First-principles data

Q: What does r2SCAN+rVV10//rev-vdW-DF2 give for Mo(N(CH3)2)4 adsorbed on Mo(321) precovered with 5.4 CH3 per nm² (periodic surface cell of 1.67 square nanometres) (remark: the same calculation in rev-vdW-DF2 missed its lab check on clean surfaces; the layer rearranges into a higher form than its reference, and a lower one may exist; an adsorbed state may be short-lived; the search may have missed a lower arrangement of the layer)?
A: The adsorption energy penalty vs. the clean surface (positive = weaker binding) is 2.24 eV.

Task: estimate the optB88-vdW//rev-vdW-DF2 result for Ru(C2H5)Cp(CO)2 adsorbed on Ru(0001) precovered with 7.5 NH per nm² (periodic surface cell of 1.59 square nanometres) (remark: the same calculation in rev-vdW-DF2 missed its lab check on clean surfaces; the layer has a lower arrangement that the search missed).
Answer: adsorption energy penalty vs. the clean surface (positive = weaker binding) 0.74 eV

Task: estimate the RPBE//rev-vdW-DF2 result for NH2NH on Ir(111) in the presence of preadsorbed EtCp (1.2 ligands/nm²) (periodic surface cell of 1.61 square nanometres) (remark: the same calculation in rev-vdW-DF2 missed its lab check on clean surfaces; the clean surface's cell may differ in width).
Answer: adsorption energy penalty vs. the clean surface (positive = weaker binding) 0.37 eV

Q: What does rev-vdW-DF2 give for adsorbed Rh(C2H4)2(acac) on rhodium (211) carrying 4.5 Si adatoms/nm² (1.78 nm² cell, acac: acetylacetonate) (remark: this method missed its lab check on clean surfaces; it binds differently on the clean surface)?
A: The adsorption energy penalty vs. the clean surface (positive = weaker binding) is -0.16 eV.